Simulation summary

MACE-MPA-0 (machine-learned potential) run on CdMgSSe (space group P3m1) finished: E_f = -1.0 eV atom⁻¹
DFT (PBE) run on Sc5B2N7 (space group C2/m) (remark: doubtful: it includes the strain energy of another functional's geometry) finished: E_f = -1.1 eV atom⁻¹
r²SCAN+D3(BJ) run on AuBr (space group P63mc) (remark: doubtful: it includes the strain energy of another functional's geometry) finished: E_f = 0.0 eV atom⁻¹; vs experiment: AuBr (phase not stated): formation enthalpy -3.4 kcal/mol (298 K)
DFT (PBEsol) run on WV3O8 (space group C2/m) finished: E_f = -2.4 eV atom⁻¹
DFT (PBE) run on HfCoGe2Si2 (space group R3m) finished: E_f = -0.3 eV atom⁻¹
rev-vdW-DF2 run on MoSSe (space group P3m1) finished: E_f = -0.6 eV atom⁻¹
DFT (PBE) run on ordered In0.5Al0.5As0.5Sb0.5 (space group Pm) finished: E_f = -0.2 eV atom⁻¹
r2SCAN meta-GGA run on ordered Sn0.6Ge0.1Si0.3 (space group Cm) finished: E_f = 0.1 eV atom⁻¹
DFT-LDA run on K5SCl3 (space group P-62m) finished: E_f = -1.6 eV atom⁻¹
SevenNet-l3i5 (machine-learned potential) run on ordered Mg0.75Zn0.25F2 (space group Cmmm) finished: E_f = -3.3 eV atom⁻¹
DFT-LDA run on ordered MoS0.75Te1.25 (space group Pm) (remark: doubtful: it includes the strain energy of another functional's geometry) finished: E_f = -0.6 eV atom⁻¹
DFT (PBEsol) run on LaLuY2O6 (space group Pm) finished: E_f = -3.6 eV atom⁻¹
DFT (PBE) run on Ge3SnO8 (space group C2/m) finished: E_f = -1.6 eV atom⁻¹
DFT (PBE) run on ordered Hf0.25Ti0.75Si0.5Ge0.5 (space group Pm) (remark: doubtful: it includes the strain energy of another functional's geometry) finished: E_f = -0.7 eV atom⁻¹
PBE+D3(BJ) run on TaWMo2Se8 (space group Cm) finished: E_f = -0.7 eV atom⁻¹
DFT (PBEsol) run on B6N5P (space group R3) finished: E_f = -0.9 eV atom⁻¹
DFT (PBE) run on NiMo3 (space group R-3m) finished: E_f = 0.2 eV atom⁻¹
r2SCAN meta-GGA run on CoPt3Ni2 (space group P2/m) (remark: doubtful: it includes the strain energy of another functional's geometry) finished: E_f = -0.1 eV atom⁻¹
PET-MAD-S 1.6 (machine-learned potential) run on ordered CsZnSbSe0.5S2.5 (space group Cm) finished: E_f = -0.9 eV atom⁻¹
DFT (PBE) run on CaBeCoGe2 (space group P4/nmm) finished: E_f = -0.3 eV atom⁻¹
r2SCAN meta-GGA run on SrAg2Si2 (space group I4/mmm) finished: E_f = -0.3 eV atom⁻¹
DFT-LDA run on LiScO2 (space group I4_1/amd) (remark: doubtful: it includes the strain energy of another functional's geometry) finished: E_f = -3.3 eV atom⁻¹
DFT (PBE) run on beta-Ge3N4 (remark: doubtful: it includes the strain energy of another functional's geometry) finished: E_f = -0.1 eV atom⁻¹; vs experiment: Ge3N4 (phase not stated): formation enthalpy -65.3 kJ/mol (298 K)
PBE+D4 run on As2SeTe2 (space group R-3m) finished: E_f = -0.1 eV atom⁻¹